At the rev-vdW-DF2//r²SCAN+rVV10 level, the reaction O-BH2* + NH3 → O-BH(NH2)* + H2 (co-reactant's ligand exchange; following O-H* + BH3 → O-BH2* + H2; the grafted B is bonded to one O of the surface) on α-cristobalite SiO2(101) with 4.9 single silanols per nm² (1.63 nm² cell) (remark: not checked against measurements) shows an initial-state adsorption energy ΔE_ads (negative if energetically favourable) of -1.28 eV, an E(separated products) − E(separated reactants) of -1.35 eV, an E(adsorbed products before desorption) − E(separated reactants) of -1.39 eV and a desorption energy of the gas-phase product of 0.04 eV.

At the rev-vdW-DF2//r²SCAN+rVV10 level, the etch step (*N)2(*NH)SiCl + HCl(g) → (*N)(*NH)SiCl2 + *NH (HCl breaking the Si-N back bond (to *N)) on β-Si₃N₄(0001) with a mixed termination of 6.0 NH and 6.0 Cl per nm² (1.50 nm² surface cell) (remark: not checked against measurements) shows a binding energy of the reactant to the surface (negative if bound) of -0.16 eV and an energy of reaction from isolated reactants to product at the most favorable site sampled of 0.93 eV.

At the ωB97M-V//r²SCAN+rVV10 level, the reaction O-H* + GaMe2(OiPr) → O-GaMe(OiPr)* + CH4 (first ligand exchange) on OH-terminated β-Ga₂O₃(010) with 5.8 terminal OH/nm² plus 5.8 bridging OH/nm² (1.37 nm² surface cell) (remark: not checked against measurements) shows a binding energy before reaction (negative if bound) of -2.03 eV and a reaction energy for the lowest-energy site found, between separated reactants and separated products of -2.84 eV.

According to rev-vdW-DF2//r²SCAN+rVV10, the reaction OH* + NH3 → NH2* + H2O (surface group's replacement) on hydroxylated bixbyite In₂O₃(111) surface with a bridging OH density of 3.4 nm⁻² (1.78 nm² surface cell) (remark: not checked against measurements) has a binding energy before reaction (negative if bound) of -0.99 eV, an energy of reaction between isolated reactants and isolated products of 0.26 eV, an energy of reaction from isolated reactants to adsorbed products, before any product desorbs of -0.48 eV and a desorption energy of the gaseous product of 0.74 eV.

According to ωB97M-V//r²SCAN+rVV10, the reaction O-H* + ZnEt2 → O-ZnEt* + C2H6 (first ligand exchange) on hydroxylated hexagonal La₂O₃(0001) with a surface OH concentration of 10.0 × 10¹⁴ cm⁻² (1.20 nm² surface cell) (remark: not checked against measurements) has a binding energy before reaction (negative if bound) of -1.26 eV, an energy of reaction between isolated reactants and isolated products of -1.58 eV, an energy of reaction from isolated reactants to adsorbed products, before any product desorbs of -1.97 eV and a desorption energy of the gaseous product of 0.39 eV.

According to HSE06-D3(BJ)//r²SCAN+rVV10 with a ωB97M-V cluster correction, the etch step (*Ge)(*GeH)2Ge(NH2) + HCl(g) → (*Ge)(*GeH)GeCl(NH2) + *GeH2 (HCl breaking the Ge-Ge chain bond) on (110)-oriented germanium in which every top surface atom carries one H atom (1.36 nm² surface cell) (remark: not checked against measurements; a proton is already shared or passed in the adsorbed state) has a binding energy of the reactant to the surface (negative if bound) of -0.56 eV.

According to r²SCAN+rVV10, the reaction As(CH3)3(g) → As(CH3)2* + CH3* (dissociative adsorption; As(CH3)2 goes to the P atom and CH3 to the Ga atom) at two bonded surface atoms (bare Ga and bare P) on clean GaP(110) (1.25 nm² cell) (remark: not checked against measurements) has an initial-state adsorption energy ΔE_ads (negative if energetically favourable) of -1.28 eV and an energy of reaction from isolated reactants to product of -1.26 eV.

At the HSE06-D3(BJ)//r²SCAN+rVV10 level, the reaction O-H* + TiCl4 → O-TiCl3* + HCl (first ligand exchange) on hydroxylated monoclinic ZrO₂(1̄11), with 2.3 terminal OH, 2.3 bridging OH and 2.3 H₂O per nm² (1.33 nm² supercell) (remark: not checked against measurements; includes a rearrangement of the surface; other bonds change too) shows an initial-state adsorption energy ΔE_ads (negative if energetically favourable) of -2.44 eV.